Q: What does r²SCAN+rVV10 give for the reaction HCOOH → O2CH* + H* (by O-H scission, opening one of the surface's Si-O bonds) on amorphous SiO2 with a methylated surface, used as a model of SiOCH, having 2.8 Si-CH3 and 1.4 OH per square nanometer (supercell area of 1.45 nm²) (remark: one patch of a glass that a learned potential made; the slab may have a lower form)?
A: The H–O separation at the saddle point for the bond that forms is 1.00 angstrom, the O–Si separation at the saddle point for the bond that forms is 1.76 angstrom, the O–H separation at the saddle point for the bond that breaks is 1.60 angstrom, the O–Si separation at the saddle point for the bond that breaks is 2.27 angstrom and the lower bound on ν_imag of the transition state is 113 cm^-1.